Task: estimate the PBEsol result for ScAlP2 (P-4m2).
Answer: softest optical mode frequency at q = 0 (negative if unstable) 91.73 cm-1

Q: What does PBEsol+D3(BJ) give for trigonal CdH2O2 (P-3m1)?
A: The electron effective mass is 0.32 m_e.